DFT results

Task: estimate the harmonic transition-state theory on optB88-vdW//rev-vdW-DF2 result for the reaction CH3CH2CH2* → CH3CH2CH* + H* on Al-terminated Al3Ta(110) (remark: the same calculation in rev-vdW-DF2 missed its lab check on barriers).
Answer: log10 k_fwd (s⁻¹) at 200 °C -3.6, log10 k_fwd (s⁻¹) at 300 °C -0.8, log10 k_fwd (s⁻¹) at 400 °C 1.2 and log10 of the site-normalized backward rate constant in s⁻¹ at unit coverages, 300 °C 3.4

Task: estimate the CCSD(T)//ωB97X-D3(BJ) result for the gas-phase dissociation H2NO → NH2 + O (remark: not checked against measurements).
Answer: ΔE_diss(0 K) 3.70 eV

Q: What does rev-vdW-DF2 give for the bond scission of adsorbed CCH2CH2CH(O)CHC that gives CCHCH2CH(O)CHC* and H* on tungsten (110) (remark: this method missed its lab check)?
A: The reaction barrier measured from the adsorbed reactant is 0.38 eV.

Task: estimate the ωB97M-V//ωB97X-D3(BJ) result for the gas-phase ion-pair formation e⁻ + ZrF4(OH2) → ZrF3(OH2)⁺ + F⁻ + e⁻ (remark: not checked against measurements).
Answer: thermodynamic threshold (T = 0 K) 9.63 eV